{"formula": "Pnnm OsSb₂(101) deposited on F-43m BeS(100)", "xc": "r2SCAN+rVV10 with HSE06 band edges", "VBM of OsSb₂ relative to BeS [eV]": 1.68, "CBM of OsSb₂ relative to BeS [eV]": -1.51}